PET-OMat-S (machine-learned potential) gives tetragonal La₃Co₂Si₂N₃ (I4/mmm, No. 139) a G_VRH of 74.85 GPa, a Young's modulus (Voigt–Reuss–Hill average) of 189.7 GPa, a C11 of 211.3 GPa, a C12 of 89.10 GPa, a C13 of 88.92 GPa and a C33 of 275.0 GPa.
MACE-MPA-0 (machine-learned potential) gives Ir8Ni3 (C2/m) a G_VRH of 154.6 GPa, a Young's modulus (Voigt–Reuss–Hill average) of 404.0 GPa, a Voigt-Reuss-Hill Poisson ratio ν_VRH of 0.307, a polycrystalline longitudinal elastic wave velocity vl of 5.402 km s⁻¹, a S-wave velocity of the polycrystalline material of 2.852 km s⁻¹ and an elastic Debye temperature θD of 397.5 K.
PET-OMat-S (machine-learned potential) gives HfZrN2 (P63/mmc) a G_VRH of 159.1 GPa, a Young's modulus (Voigt–Reuss–Hill average) of 389.9 GPa, a C11 of 452.4 GPa, a C12 of 136.5 GPa, a C13 of 129.0 GPa and a C33 of 436.4 GPa.
PET-OMat-S (machine-learned potential) predicts that Pd3Ni (I4/mmm) has a G_VRH of 47.44 GPa, a Young's modulus (Voigt–Reuss–Hill average) of 129.4 GPa, a C11 of 184.3 GPa, a C12 of 149.5 GPa, a C13 of 139.2 GPa and a C33 of 195.9 GPa.
PET-MAD-S 1.6+D3(BJ) (machine-learned potential) gives rhombohedral HfSn₂S₃Se₃ (R3, No. 146) a G_VRH of 20.70 GPa, a Young's modulus (Voigt–Reuss–Hill average) of 51.98 GPa, a C11 of 111.9 GPa, a C12 of 35.41 GPa, a C13 of 12.76 GPa and a C33 of 34.34 GPa.
PET-MAD-S 1.6+D3(BJ) (machine-learned potential) predicts that monoclinic Sr₂ZnNBi (P2₁/m, No. 11) has a G_VRH of 28.40 GPa, a Young's modulus (Voigt–Reuss–Hill average) of 70.91 GPa, a Voigt-Reuss-Hill Poisson ratio ν_VRH of 0.249, a polycrystalline longitudinal elastic wave velocity vl of 3.730 km s⁻¹, a S-wave velocity of the polycrystalline material of 2.158 km s⁻¹ and an elastic Debye temperature θD of 243.1 K.
Stillinger-Weber (force field) predicts that Cd6Zn4Se2TeS7 (Pm) has a G_VRH of 34.67 GPa, a Young's modulus (Voigt–Reuss–Hill average) of 89.33 GPa, an ω_max(Γ) of the simulation cell of 439.9 cm^-1, a mixing energy relative to Cd₃Zn₂SeTe₄ and Cd₃Zn₂SeS₄ in the R3m structure of 27.52 meV per atom, a Voigt-Reuss-Hill Poisson ratio ν_VRH of 0.288 and a polycrystalline longitudinal elastic wave velocity vl of 4.826 km s⁻¹.
PET-OMat-S (machine-learned potential) gives rhombohedral MnFe₃Ni₃ (R3m, No. 160) a G_VRH of 71.14 GPa, a Young's modulus (Voigt–Reuss–Hill average) of 156.8 GPa, a C11 of 211.8 GPa, a C12 of 29.42 GPa, a C13 of -27.48 GPa and a C33 of 221.2 GPa.